Calculated properties

A (010)-oriented surface of α-PbCl2-type MnF<sub>2</sub> (10.5 Å thick layer) was studied in HSEsol (remark: not the ground state; doubtful: the cells may differ in a second way, such as a distortion that only some of them made, so their differences needn't come from the stated change), where its calculated energy band gap equals 3.99 eV. In experiments on bulk MnF2 (rutile, P42/mnm), the band gap is 9.0 eV. Within r2SCAN meta-GGA, Hf<sub>3</sub>La<sub>4</sub> [No. 139] is found to have a calculated energy band gap of 0.00 eV. A film, in (001) orientation, of AuPtCa<sub>4</sub> (film thickness ~11 Å, plane indexed on the ordered lattice, Sr replacing the outermost Ca atoms) was studied in HSE06 hybrid DFT, where its calculated energy band gap equals 0.00 eV. The (100) surface of Ca2PtO4 [Pbam] (5.7 Å film) was studied in HSE06 hybrid DFT, where its calculated energy band gap equals 1.39 eV. Co<sub>2</sub>Ir<sub>3</sub>Ru<sub>2</sub> [No. 12] was studied in r2SCAN+rVV10, where its calculated energy band gap equals 0.00 eV. Within DFT (PBEsol), CuY<sub>3</sub>O<sub>6</sub> [No. 2] is found to have a calculated energy band gap of 0.85 eV. A15 V<sub>3</sub>Si was studied in HSE06 hybrid DFT, where its calculated energy band gap equals 0.00 eV. Experimentally, it has a band gap of 0 eV (a metal, no gap). Within HSEsol, the (11-20) surface of Zr2AlC [R-3m] (8.2 Å film) is found to have a calculated energy band gap of 0.00 eV. A (110)-oriented surface of CoRh [No. 123] (9.2 Å thick layer) was studied in HSE06 hybrid DFT, where its calculated energy band gap equals 0.00 eV. Within r2SCAN+SOC, a (010)-oriented surface of Hf<sub>3</sub>PTe<sub>3</sub> [No. 11] (9.6 Å thick layer) is found to have a calculated energy band gap of 0.00 eV. Within r2SCAN meta-GGA, GaCoGe [No. 216] is found to have a calculated energy band gap of 0.00 eV. The (110) surface of Rb2TeSe2 [Cmc21] (19.0 Å film) was studied in N12-SX, where its calculated energy band gap equals 1.83 eV. A (11-20)-oriented surface of Zn<sub>3</sub>Hg<sub>2</sub>Se<sub>2</sub>Te<sub>3</sub> [No. 160] (4.3 Å thick layer) was studied in DFT (PBEsol), where its calculated energy band gap equals 1.69 eV. Within DFT-LDA, KRbC<sub>2</sub> [No. 62] is found to have a calculated energy band gap of 3.42 eV. Within DFT (PBEsol), a (110)-oriented surface of Sc<sub>4</sub>Y [No. 139] (7.0 Å thick layer) is found to have a calculated energy band gap of 0.00 eV. Within DFT-LDA, a (100)-oriented surface of IrRu<sub>3</sub> [No. 59] (8.5 Å thick layer) is found to have a calculated energy band gap of 0.00 eV. Within HSEsol, a (100)-oriented surface of TaBa<sub>2</sub>S<sub>2</sub>Se<sub>2</sub> [No. 139] (11.9 Å thick layer) is found to have a calculated energy band gap of 0.00 eV. LuKO<sub>2</sub> [No. 194] was studied in HSE06 hybrid DFT, where its calculated energy band gap equals 5.33 eV. Within r2SCAN meta-GGA, a (001)-oriented surface of IrCa<sub>2</sub>Sr [No. 63] (18.4 Å thick layer) is found to have a calculated energy band gap of 0.00 eV. Ni<sub>5</sub>Pd<sub>2</sub>Fe<sub>2</sub> [No. 12] was studied in HSE06 hybrid DFT, where its calculated energy band gap equals 0.00 eV. Within DFT (PBEsol), a (100)-oriented surface of GaAg<sub>3</sub>Sr [No. 107] (4.7 Å thick layer) is found to have a calculated energy band gap of 0.00 eV. A (100)-oriented surface of AlTaY [No. 129] (8.1 Å thick layer) was studied in HSE12, where its calculated energy band gap equals 0.00 eV. A (110)-oriented surface of MgBa<sub>2</sub>SeO<sub>6</sub> [No. 225] (8.4 Å thick layer) was studied in SOGGA, where its calculated energy band gap equals 1.06 eV. Within HSE06 hybrid DFT, Cr<sub>2</sub>Ti<sub>3</sub>HfSi<sub>4</sub> [No. 38] is found to have a calculated energy band gap of 0.00 eV.